First-principles data

[DD-RSH-CAM] α-NbO2 in I4_1/a, substitutional H impurity at the O site (H_{O}), on the 16f site with 3 Nb neighbours at a mean 2.04 Å: distance from the H atom to its nearest neighbour, Nb (charge +1) = 1.94 Å, displacement of the H atom from the lattice site (charge +1) = 0.14 Å, distance from the H atom to its nearest neighbour, Nb (charge 0) = 1.94 Å, displacement of the H atom from the lattice site (charge 0) = 0.15 Å, distance from the H atom to its nearest neighbour, Nb (charge -1) = 1.91 Å, displacement of the H atom from the lattice site (charge -1) = 0.16 Å